SG4 predicts that orthorhombic Y6Zn3AlGa2 (#71) has a density of states within about 0.4 eV of the Fermi level of 0.628 states/eV per atom and an energy of mixing from Y2ZnAl and Y2ZnGa in the Fm-3m structure of -0.858 meV/atom.
r2SCAN predicts that Mo2Ru (Fd-3m) has a density of states within about 0.4 eV of the Fermi level of 0.688 states/eV per atom and a highest zone-centre vibration of the computed cell of 369.9 cm⁻¹.
LDA predicts that orthorhombic Hf2NbRh6Zn3 (#71) ([010] axis strained uniaxially by -0.75%) has a density of states within about 0.4 eV of the Fermi level of 0.468 states/eV per atom.
HISS predicts that TaWMo2S8 (P3m1) (+1% biaxial strain in the (0001) plane) has a density of states within about 0.4 eV of the Fermi level of 0.149 states/eV per atom.
r2SCAN gives tetragonal Pt2ZnAl (#123) a density of states within about 0.4 eV of the Fermi level of 0.226 states/eV per atom.
HISS gives MgScTiCSn (Pmmm) a density of states within about 0.4 eV of the Fermi level of 0.369 states/eV per atom, a highest zone-centre vibration of the computed cell of 617.8 cm⁻¹ and an energy of mixing from MgSc2CSn and MgTi2CSn in the P4/mmm structure of 40.31 meV/atom.
r2SCAN predicts that hexagonal Co3Ni (#187) has a density of states within about 0.4 eV of the Fermi level of 0.798 states/eV per atom, a spin polarisation near the Fermi level of -66.90 % and a largest spin moment on one atom of 1.885 μB.
PBEsol gives hexagonal LaNi3Cu2 (#191) a density of states within about 0.4 eV of the Fermi level of 0.674 states/eV per atom.
r2SCAN gives Ti6Nb3NiPd2 (Cmmm) a density of states within about 0.4 eV of the Fermi level of 0.991 states/eV per atom.
r²SCAN+D3(BJ) predicts that orthorhombic SrCdCu4O6 (#25) ((001) biaxial strain, ε∥ = +3.6%, ε⊥ = 0) has a density of states within about 0.4 eV of the Fermi level of 0.308 states/eV per atom, an energy relative to the unstrained cell of 29.52 meV/atom and a mean in-plane stress, positive in tension of 10.42 GPa.
AM05 gives rhombohedral Cu3SeS (#146) a density of states within about 0.4 eV of the Fermi level of 0.706 states/eV per atom.
PBEsol predicts that monoclinic Ti2MoZr6N3 (#12) has a density of states within about 0.4 eV of the Fermi level of 0.747 states/eV per atom, a shear modulus (Hill average) of 63.45 GPa, a Young's modulus (Hill average) of 167.3 GPa, a highest zone-centre vibration of the computed cell of 704.5 cm⁻¹, an energy of mixing from MoZr2N and TiZr2N in the Immm structure of -13.14 meV/atom and a Poisson's ratio (Hill average) of 0.318.